Computed values

transition-state theory on r2SCAN+rVV10 gives the reaction SiH2Cl* → SiH2* + Cl* (decomposition of an adsorbed fragment; the group's Cl moves to a surface Si atom that is three or more bonds from its site, and its Si atom bonds to a surface Si atom that is two bonds from its site) at the two atoms of one dimer (Si-SiH2Cl and Si-Cl) on otherwise clean Si(001)-2×1 with one P atom substituted at the nearest equivalent top-layer site that is not bonded to the site (periodic surface cell, 2.36 nm²) (remark: this method missed its lab check on barriers; a state with two lone dangling bonds may have a lower, spin-polarized form; may be too high, as neighbouring dimers tilt alike at a saddle; the reference surface relaxed to a lower form) a log10 of the rate constant in s⁻¹ at 400 °C of 6.9, a log10 of the rate constant in s⁻¹ at 600 °C of 8.0, a log10 of the rate constant in s⁻¹ at 800 °C of 8.7 and a log10 of the rate constant in s⁻¹ at 1000 °C of 9.2. transition-state theory on HSE06-D3(BJ)//r2SCAN+rVV10 predicts that the reaction In-O-H* + Sn(NMe2)4 → In-O-Sn(NMe2)3* + HNMe2 (next cycle's ligand exchange; following O-H* + InMe3 → O-InMe2* + CH4 and then O-InMe2* + H2O → O-InMe(OH)* + CH4 and then O-InMe(OH)* + H2O → O-In(OH)2* + CH4; the grafted In is bonded to one O and one OH of the surface) on hydroxylated α-cristobalite SiO2(101) (single silanols, 4.9 OH/nm²) (slab area 1.63 nm² per cell) (remark: r2SCAN+rVV10 missed its lab check on barriers; a barrierless path may exist; a higher saddle may lie on the way; a lower path may exist; the starting surface has a lower form) has a log10 of the rate constant (s⁻¹) for reaction from the adsorbed state at 100 °C of 7.0, a log10 of the rate constant (s⁻¹) for reaction from the adsorbed state at 200 °C of 8.3, a log10 of the rate constant (s⁻¹) for reaction from the adsorbed state at 300 °C of 9.2 and a log10 of the rate constant (s⁻¹) for reaction from the adsorbed state at 400 °C of 9.8.